According to r2SCAN with HSE06 band edges, C_As in Sr₂Zn₂As₃ [C2/m] (most favourable growth environment for this defect, position 4i, (x, y, z) = (0.11, 0, 0.96)) has a formation energy at the VBM for charge state 0 of 3.44 eV and a formation energy at the VBM for charge state -1 of 3.46 eV.
At the r2SCAN with HSE06 band edges level, Oᵢ in two-layer pseudowollastonite (calcium metasilicate) [C2/c] shows a number of unpaired electrons per defect of charge +2 of 0.00, a number of unpaired electrons per defect of charge +1 of 1, a number of unpaired electrons per defect of charge 0 of 0.00 and a number of unpaired electrons per defect of charge -2 of 0.00.
According to DFT-r2SCAN, a (101̄0)-oriented Sc₆CoAl₂ surface [P6̄2m] (Sc termination above Al) has a work function of 3.71 eV.
According to DFT-r2SCAN, the (101̄2) face of potassium lanthanum hexacyanoferrate(II) [P3̄1c] (N termination above N (out of C₂N), 2 C (out of C₂N) and N) has a vertical relaxation of surface nitrogen (negative towards the centre of the slab) of -0.96 Å.
According to DFT-r2SCAN, a (0 0 1)-oriented strontium zinc oxide surface [Pnma] (O termination above SrZn, from the bulk band edges) has an IP of 5.60 eV.
According to PBE0, C on O's site next to In on Hf's site in monoclinic HfO2 [P21/c] (remark: the host may rearrange around C_O–In_Hf(+5)) has a transition level (3+/5+) above Ev of 2.71 eV.
According to r2SCAN with HSE06 band edges, O_As in anti-bixbyite magnesium arsenide (24d site (0.27, 0, 0.25)) has a donor level (0/+) above Ev of 1.59 eV, a donor level (0/+) below Ec of 0.46 eV, an acceptor level (−/0) above Ev of 1.81 eV and an acceptor level (−/0) below Ec of 0.24 eV.
According to r2SCAN+rVV10, a (0 0 1)-oriented Ag₂CuAsSe₄ surface [I4̄] (a half layer of Se termination above AgCu) has a work function of 5.07 eV.
At the DFT-r2SCAN level, the (O_C–Si_C) defect complex in 4H-silicon carbide [P6₃mc] shows a relative energy of the most stable configuration found at 4.35 Å separation (q = +2, closest pair set to zero) of 0.15 eV and a relative energy of the most stable configuration found at 4.36 Å separation (q = +2, closest pair set to zero) of 0.15 eV.
At the r2SCAN with HSE06 band edges level, N on S's site in Bi3In5S12 [C2/m] (site 4i at 0.19 0 0.35) shows a zero-phonon transition energy for electron capture by the q = 0 defect of 1.52 eV, a dFC (electron capture, initial charge state 0) of 0.79 eV, a mean phonon energy Eph for capture of an electron by the 0 charge state of 21 meV, a lower-bound estimate of the Huang–Rhys parameter S for electron trapping in charge state 0 of 37.2, a classical activation energy for non-radiative electron capture by a centre of charge 0 of 0.17 eV and an emission maximum assuming radiative electron capture by a center of charge 0 of 0.74 eV.
According to r2SCAN with HSE06 band edges, Va_N in Sr₅Mo₂N₇ [P1̄] (most favourable growth environment for this defect, position 2i, (x, y, z) = (0.47, 0.35, 0.42)) (remark: further charges may be stable) has a formation energy at the VBM for charge state +1 of 0.36 eV and a formation energy at the VBM for charge state 0 of 1.86 eV.
According to CCSD(T) embedded in RPA+, interstitial Li diffusion in aluminum nitride (+1 charge state) (remark: this method missed its lab check) has an Em along [0 0 1] of 1.46 eV.
According to DFT-HSE06, Ge_B in CaGe(BO₃)₂ [R3̄] has a transition level (−/+) above Ev of 4.87 eV and a transition level (−/+) below Ec of 1.83 eV.
At the r2SCAN+rVV10 with HSE06 band edges level, Tl vacancy in TlLaGeSe4 [Pbca] (remark: further charges may be stable) shows a number of unpaired electrons per defect of charge 0 of 1 and a number of unpaired electrons per defect of charge -1 of 0.00.
At the DFT-r2SCAN level, a (101̄1)-oriented La₃RhO₆ surface [R3̄] (a half layer of Rh termination above 2 O) shows a vertical relaxation of surface rhodium (negative towards the centre of the slab) of -0.70 Å.
At the DFT-HSE06 level, GeNb₂Te₄ [P2₁/c] shows a calculated electronic band gap of a single layer of 0.70 eV.
According to r2SCAN with HSE06 band edges, F_O in copper(III) oxide [Fdd2] (Wyckoff 8a, (x, y, z) = (0, 0, 0.08), μi fixed by the compound's decomposition products) (remark: further charges may be stable) has a formation energy at the VBM for charge state +1 of -1.02 eV.
According to DFT-r2SCAN, a (1 1 0)-oriented BaLaRh₄ surface [F4̄3m] (a half layer of Rh termination above BaLaRh₂) has a work function of 3.02 eV.
At the r2SCAN+rVV10 level, a chemically disordered alloy of Ti₀.₆₃₃Hf₀.₃₆₇S₃ [P2₁/m] shows a ΔE_mix of 6.4 meV atom⁻¹, a regular-solution coefficient of the mixing energy of 0.111 eV per shared site, a crystal density of 4.12 g/cm^3 and a volume expansion relative to Vegard's rule of 0.5 %.
At the DFT-HSE06 level, a (1 0 0)-oriented thallium dihydrogen phosphate surface [P2₁/c] (a half layer of H termination above O, from the bulk band edges) shows an IP of 7.15 eV.
According to DFT-r2SCAN, a random alloy of C0.933Sn0.067 [Fd-3m] (remark: Its mixing energy is beyond any such alloy's, so the calculation probably failed) has a ΔE_mix of 734.3 meV atom⁻¹, a regular-solution coefficient of the mixing energy of 11.801 eV per shared site, a crystal density of 4.64 g/cm^3 and a volume expansion relative to Vegard's rule of 2.9 %.
According to DFT-HSE06, Ga_Si in orthorhombic ruthenium sesquisilicide (8d site (0.13, 0.4, 0.4)) has an acceptor level (−/0) above Ev of 0.00 eV and an acceptor level (−/0) below Ec of 1.09 eV.
According to r2SCAN with HSE06 band edges, O vacancy in SrIn2O4 [Pnma] (site 4c at 0.48 0.25 0.28) (remark: further charges may be stable) has a luminescence band width at 300 K for capture of a hole by the defect with charge +1 of 0.53 eV.
At the DFT-r2SCAN level, a chemically disordered alloy of LaCuRhSi₂ [I4/mmm] shows a mean nearest-neighbour Cu–Si distance of 2.43 Å and a mean nearest-neighbour Rh–Si distance of 2.42 Å.